Zn incorporated on the B sublattice in CuHg2BSe4 in No. 82 (substituted fraction x = 1/5) was studied in DFT (LDA) (remark: doubtful: it includes the strain energy of another functional's geometry), where its substitutional energy equals -0.79 eV.